| formula | symmetry | theory | result |
|---|---|---|---|
| tetragonal Ca2ZnGe2O7 | P-421m | r²SCAN | density of states effective mass for electrons 0.42 m0; conduction-band effective DOS at room temperature 6.8e+18 cm⁻³; ΔE to next CB 1.96 eV; effective mass of a hole (m*_h) 3.3 m0; DOS effective mass m*_DOS (holes) 7.9 m0; valence-band effective DOS at room temperature 5.6e+20 cm⁻³ |
| Tl2Ba2O5 | Pnma | r²SCAN | O 2p electron count per atom (filled states) 5.1; O 2p-band center vs. VBM (occupied states) -2.04 eV |
| triclinic (C6H8N2)(C6Br2F4) | P-1 | r²SCAN+rVV10 | ΔH_f -0.3 eV/atom |
| tetragonal BaZn2Al2 | I4/mmm | r²SCAN | product of resistivity and electron mean free path along the least favourable axis 14.2 ×10⁻¹⁶ Ω m² |
| tetragonal TiNbCu2Sn4 | P4mm | r²SCAN | density of states at the Fermi level with spin-orbit coupling 0.30 per eV per atom |
| Ir2PtGe4 | C2/m | r²SCAN | mean imaginary part of the interband dielectric function from 800 to 2500 nm 14 |
| monoclinic Au2P2Se6 | C2/m | r²SCAN+rVV10 | real part of the relative permittivity at 633 nm 7.5; imaginary part of the relative permittivity at 633 nm 4.4 |
| triclinic C10H5ClO3 | P-1 | r²SCAN+rVV10 | mean net atomic charge of C from Bader analysis 0.31 e; mean net atomic charge of H from Bader analysis 0.13 e; mean net atomic charge of O from Bader analysis -1.19 e; mean net atomic charge of Cl from Bader analysis -0.20 e |